Simulation summary

Q: What does GGA-PBEsol give for CoNiO₂ (No. 166) (biaxially strained by -2.4% in the (112̄0) plane)?
A: The net magnetization is 0.2 μ_B/atom.

Task: estimate the r²SCAN result for CsZnVF6 (Imma).
Answer: net magnetization 0.2 μ_B/atom

Task: estimate the LAK result for NiSe (nickel selenide) (No. 194) (same cell size and shape as NiS).
Answer: net magnetization 0.0 μ_B/atom

Q: What does GGA-PBE give for WMo₄Re₁₂Mn₁₂ (No. 217)?
A: The net magnetization is 0.0 μ_B/atom.